Simulation summary

According to DFT-PBEsol, perovskite SrZrO₃ with 4 Sr replaced by Ca in a supercell of 8 formula units (quasi-random site occupation (one cell), zero-stress geometry) (remark: not checked against measurements; the perovskite cell's tilts and polarity may come from its cation order) has an energy relative to 0.5 perovskite SrZrO3 + 0.5 perovskite CaZrO3 of 48.3 meV per formula unit.